Simulation summary

DFT (PBEsol) run on Cd1 S4 Sn3 in Pm3̄m finished: calculated density = 5.471 g cm⁻³, nearest-neighbor distance averaged over all atoms = 2.829 angstrom, lattice parameter a = 5.658 angstrom, average Cd-site bond length (6 nearest neighbors) = 2.829 angstrom
WC run on O3 Sr2 Y1 in P3̄m1, P3̄m1 atomic arrangement with 17% mixed pairs (remark: doubtful: it includes the strain energy of another functional's geometry) finished: formation energy per atom = -2.86 eV atom⁻¹